Simulation summary

crystal; space group; system; functional; remark; result
lone Sb atom on a free-standing 1H-MoS2 sheet, one layer thick, with Re substituting for one Mo; -; -; HSE06+rVV10 on r²SCAN+rVV10 geometries; "not checked against measurements; a trap on the path costs more to leave"; activation energy for penetration of the sheet from the site where it lands 4.80 eV
monoclinic hafnium(IV) oxide; P21/c; La substituting for Hf, 0 charge state, S = 1/2, symmetry close to C1; DD-PBE0 on HSE06 geometries; -; "N↑ − N↓ summed over all Hf atoms -0.03 electrons; N↑ − N↓ summed over all La atoms 0.02 electrons; N↑ − N↓ summed over all O atoms 1.00 electrons"
AlH(CH3)2Cl(ads) → Al(CH3)2Cl(ads) + H(ads) on Al3Sc(111) with mixed Al/Sc termination; -; -; optB88-vdW//rev-vdW-DF2; the same calculation in rev-vdW-DF2 missed its lab check; transition-state energy relative to the adsorbed reactant 0.12 eV
a-InGaZnO (In:Ga:Zn = 1:1:4); -; 48 Zn atoms, pristine, quenched model 1; LAK on r²SCAN geometries; "such values missed their lab check; a learned potential made the glass"; "⁶⁷Zn C_Q magnitude averaged over all sites 19.3 MHz; mean zinc-67 quadrupolar coupling magnitude C_Q for the 38 atoms with 4 oxygen nearest neighbours 19.1 MHz; mean zinc-67 quadrupolar coupling magnitude C_Q for the 9 atoms with 5 oxygen nearest neighbours 16.7 MHz"
an isolated pair of neutral Na and Xe atoms; -; lowest electronic state found, relative to the separate atoms; scalar-relativistic Hartree-Fock; not checked against measurements; "interatomic potential energy U(r) at r = 0.2 Å 10472.6 eV; interatomic potential energy U(r) at r = 0.25 Å 6466.3 eV; interatomic potential energy U(r) at r = 0.3 Å 4308.0 eV; interatomic potential energy U(r) at r = 0.4 Å 2138.4 eV; interatomic potential energy U(r) at r = 0.45 Å 1549.7 eV; interatomic potential energy U(r) at r = 0.5 Å 1151.7 eV"
B-doped wurtzite AlN with B on 8.33% of cation sites; -; Al44B4N48 SQS (one configuration), (0001) film strained biaxially by -3%, homogeneous +P to -P or reverse switching through the layered hexagonal structure; HSE06 on r²SCAN+rVV10 geometries; not checked against measurements; ΔE_sw (switching barrier) 582.2 meV per formula unit
mixed H/Br-terminated Si(111), made from the one-H-per-top-Si-atom surface by replacing 7.8 H per nm² with Br; -; lateral cell area of 1.15 nm²; rev-vdW-DF2//r²SCAN+rVV10; r2SCAN+rVV10 missed its lab check on level shifts; vacuum-level shift ΔE_vac from the unmodified surface, with the slab-interior potential as reference 0.70 eV
amorphous SiO2 with 4.1 OH per nm²; -; "RuO4 adsorbed on a full inhibitor layer of benzotriazole (bound by benzotriazole + OH* → C6H4N3* + H2O; 2.1 per nm²), less one molecule per cell,, 1.45 nm² cell"; r²SCAN+rVV10; "not checked against measurements; one patch of a glass that a learned potential made; the reference layer relaxed to a lower form; the slab has a lower form"; molecular adsorption energy, E(surface + molecule) − E(surface) − E(molecule) -0.49 eV
step Al(CH3)(ad) + H(ad) → Al(ad) + CH4(ad) on the Al termination of RuAl(100); -; -; harmonic transition-state theory on r²SCAN+rVV10//rev-vdW-DF2; "the same calculation in rev-vdW-DF2 missed its lab check on barriers; a lower minimum lies just before the saddle"; "log10 k_fwd (s⁻¹ per site, unit coverages) at 200 °C -1.4; log10 k_fwd (s⁻¹ per site, unit coverages) at 300 °C 1.2; log10 k_fwd (s⁻¹ per site, unit coverages) at 400 °C 3.0"
the first transition state in the aqueous cleavage of the B-O bond of BF2-OSi(OH)3 (a cluster model of borosilicate glass) by HF with H3O⁺; -; "3 further explicit waters, etchant at 1 mol/L, its parts already together, associative path; at this point: B-F forms and H transfer"; ωB97M-V/SMD//B3LYP-D4; -; "Wiberg bond index of the B–O bond to the leaving group 0.99; IAO atomic charge at the B centre 1.12 e; intrinsic atomic orbital (IAO) charge of the departing oxygen -0.88 e; bond order (Wiberg) of the nascent B–F bond 0.13"
a-InGaZnO (In:Ga:Zn = 2:1:1); -; O atom (neighbours Ga at 1.88 Å (which has 5 O), In at 2.07 Å (6 O), In at 2.20 Å (6 O)), pristine structure from quench run 1, 1 eV line broadening, absolute energy scale set by the measured peak of ZnO; r²SCAN with a full core hole; "not checked against measurements; a learned potential made the glass"; "O K-edge absorption cross section at the 1st of 4 peaks 1.21 Mb; oxygen K-edge photoabsorption cross section at peak 2 of 4 0.60 Mb; absolute height of the 3rd of 4 oxygen K-edge absorption peaks 0.60 Mb; O K-edge XAS peak cross-section (peak 4 of 4) 0.57 Mb"
aqueous conversion of [B(O2)(OH)3]²⁻ (tetrahedral, singlet, ligand bound by 1 O) to [BO2(HO2)]²⁻ (trigonal planar, singlet, ligand bound by 1 O, protonated at O); -; "balanced by liquid water; ligand, in any protonation state: peroxide"; PBE0-D3(BJ)/SMD//B3LYP-D4 with no outer waters; not checked against measurements; ΔG⦵ at 25 °C 1.3 kJ/mol
amorphous In-Ga-Zn oxide (In:Ga:Zn = 1:2:1); -; "O atom (neighbours Ga at 1.86 Å (which has 5 O), Zn at 1.96 Å (4 O), In at 2.29 Å (5 O); H at 2.18 Å; 2.18 Å from the defect) at interstitial H (charge 0; as H on metal; nearest metals Zn at 1.9 Å, Ga at 2.7 Å, Ga at 3.0 Å, Ga at 3.2 Å and Zn at 3.4 Å)"; r2SCAN; "a learned potential made the glass; the structure isn't a minimum in HSE06; this form is never the stable one in HSE06"; "¹⁷O isotropic hyperfine coupling constant -69.0 MHz; smallest-magnitude principal value of the ¹⁷O hyperfine tensor -42.0 MHz; ¹⁷O hyperfine tensor eigenvalue of second-largest magnitude -43.0 MHz; ¹⁷O hyperfine coupling A_zz (largest-magnitude principal value) -123 MHz"
Fe on Mo's site beside a vacancy of S in free-standing monolayer 2H-MoS2; -; -; HSE06; such sites, shapes and spins missed their lab check; "atomic charge of Fe by Bader partitioning, total charge -1 0.85 e; total magnetic moment (spin only) in charge state -2 4 Bohr magnetons; shortest Fe–S interatomic distance at charge -2 2.30 Å; atomic charge of Fe by Bader partitioning, total charge -2 1.08 e"
reaction of WCl5 with CH3OH to form W(CH3O)Cl4 and HCl in the gas phase; -; -; r²SCAN-D4//ωB97X-D3(BJ); "the same calculation in ωB97M-V missed its lab check on transition metals' reaction enthalpies; strong spin-orbit coupling is left out"; heat of reaction ΔH at 298 K -42.3 kJ/mol
amorphous Ga-Zn oxide (Ga:Zn = 2:1); -; "O atom (neighbours Ga at 1.86 Å (which has 4 O), Ga at 1.90 Å (5 O), Ga at 2.04 Å (5 O); 3.81 Å from the defect) at an O vacancy (charge 0; the missing O was bonded to 3 Ga; nearest metals Ga at 1.4 Å, Ga at 1.6 Å, Ga at 2.3 Å, Zn at 3.2 Å and Ga at 3.3 Å)"; LAK ΔSCF on r²SCAN geometries; "not checked against measurements; a learned potential made the glass"; O 1s core-level shift (CLS) from the mean O binding energy in the pristine film -0.09 eV